- kilchoanite (Ca3Si2O7): r²SCAN+SOC hole-band spin splitting 1 meV, CB spin splitting 0.00 meV
- Co8 Mn1 Y3 (R3m, No. 160): r²SCAN Mn atomic magnetic moment μ(Mn) 3.96 μ_B
- Ag3 Sb4 Te8 (C2/m, No. 12), Mössbauer signal from 121Sb nuclei: r²SCAN+rVV10 average isomer shift relative to InSb -5.10 mm/s
- F5 O1 Rb2 Tl1 V1 (I4mm, No. 107): r²SCAN+U E_above_hull 29 meV/atom, calculated density 4.84 g/cc, E_form (SOC) -2.761 eV per atom
- La3 P2 Se1 (P-3m1, No. 164): r²SCAN+rVV10 PDOS(EF) of lanthanum 5d orbitals per eV per atom of La 0.40, PDOS(EF) of lanthanum 4f orbitals per eV per atom of La 0.057, PDOS(EF) of phosphorus 3p orbitals per eV per atom of P 0.050, PDOS(EF) of selenium 4p orbitals per eV per atom of Se 0.040
- CoPt3 (Pmmm): r²SCAN PDOS(EF) of cobalt 3d orbitals per eV per atom of Co 0.97, PDOS(EF) of platinum 5d orbitals per eV per atom of Pt 0.73
- F12 Na1 Sc4 (I4/mmm, No. 139): r²SCAN avg. Bader charge (Na) 0.92 e, avg. Bader charge (Sc) 2.15 e, avg. Bader charge (F) -0.79 e
- ZnSn(BO3)2 (R-3): r²SCAN avg. Bader charge (Zn) 1.45 e, avg. Bader charge (Sn) 2.65 e, avg. Bader charge (B) 2.42 e, avg. Bader charge (O) -1.49 e